Computed values

[PET-MAD-S 1.6+D3(BJ) (machine-learned potential)] C₂Cl₄N₃P (Cmcm), at 8 GPa (remark: without LO-TO splitting): highest optical phonon frequency at Γ = 1573 cm-1
[DFT-PBEsol] Co₃CuNi₄ (Cm), -3% biaxial strain in the (001) plane: density of states within about 0.2 eV of the Fermi energy = 1.113 states/eV per atom, DOS spin polarization near EF = -70.96 %, maximum site-projected spin moment = 1.696 Bohr magnetons, total energy per atom referenced to zero strain = 29.45 meV per atom, mean in-plane stress (negative in compression) = -15.78 GPa
[DFT-PBEsol] MgHfZnCd (Cm): ΔEf = -0.1 eV/atom
[SOGGA] RhCo7 (Fm-3m), +3% biaxial strain in the (001) plane: density of states within about 0.2 eV of the Fermi energy = 1.242 states/eV per atom, DOS spin polarization near EF = -64.30 %, maximum site-projected spin moment = 1.804 Bohr magnetons
[rVV10] C2N2Te4 (P21/c): ΔEf = 0.4 eV/atom
[DFT-r2SCAN] Co₂PtNi (Pmmm): ΔEf = -0.1 eV/atom
[HSEsol] ordered Al₁.₅Ga₂.₅C₃ (Pm): calculated Eg^dir = 1.889 eV
[DFT-PBEsol] Ba₂BiNbO₆ (C2/m): cell parameter a = 10.38 Å, b-axis lattice constant = 6.002 Å, length of lattice vector c = 6.084 Å, density = 7.212 g/cm3, mean nearest-neighbour distance = 2.159 Å, conventional unit cell angle β = 125.2 °